{"compound": "Ga6AlSb2As5", "space_group": "Cm", "method": "PET-OMAD-S (machine-learned potential)", "remark": "without LO-TO splitting", "maximum zone-center phonon frequency (no LO-TO splitting) [cm-1]": 346}
{"compound": "Mn3PtN", "space_group": "P-4m2", "system": "-3.6% biaxial strain in the (001) plane, other dimensions held", "method": "GGA-PBEsol", "density of states within about 0.4 eV of the Fermi energy [states/eV per atom]": 0.932, "maximum spin magnetic moment on a single atom [Bohr magnetons]": 2.326, "elastic strain energy [meV atom⁻¹]": 44.64, "average in-plane normal stress (+ tensile, − compressive) [GPa]": -18.86}
{"compound": "HfSnO4", "space_group": "P21/m", "method": "MACE-MPA-0 (machine-learned potential)", "volume per atom [Å3/atom]": 12}
{"compound": "CGeSi2", "space_group": "R3m", "system": "(0001)-plane biaxial strain: -1%", "method": "GGA-PBE", "remark": "doubtful", "elastic strain energy [meV atom⁻¹]": 1.320}
{"compound": "C2N3Nb5", "space_group": "R-3m", "system": "(10-10)-plane biaxial strain: +2%", "method": "GGA-PBE", "elastic strain energy [meV atom⁻¹]": 14.12, "average in-plane normal stress (+ tensile, − compressive) [GPa]": 10.07}
{"compound": "GeRu2Si", "space_group": "P21", "method": "MACE-MPA-0 (machine-learned potential)", "volume per atom [Å3/atom]": 14}
{"compound": "β-cristobalite O2Si", "space_group": "Fd-3m", "system": "under 1.5 GPa", "method": "HSE06", "calculated bandgap energy [eV]": 7.1, "experiment": "O2Si (quartz, P3121) at ambient pressure: band gap = 9.0 eV (approximate)"}
{"compound": "diamond cubic Si", "space_group": "Fd-3m", "method": "PBEsol0", "calculated bandgap energy [eV]": 1.9, "experiment": "band gap = 1.12 eV (cubic, 298 K)"}
{"compound": "Fe3Ni3Si2", "space_group": "Pmmm", "system": "(100)-plane biaxial strain: +2%", "method": "GGA-PBE", "maximum first-shell bond length around iron [Å]": 2.613, "strain perpendicular to the (100) plane [%]": -3.192}
{"compound": "C3Ge2Sn", "space_group": "Cc", "system": "ordered Cc structure", "method": "HSE06@PBE", "calculated bandgap energy [eV]": 2.2}
{"compound": "Fe3O12SrV4", "space_group": "C2/m", "method": "r²SCAN", "maximum spin magnetic moment on a single atom [Bohr magnetons]": 3.700}
{"compound": "CuNiRh", "space_group": "I4mm", "method": "GGA-PBEsol", "magnetic moment per atom [μB/atom]": 0.4}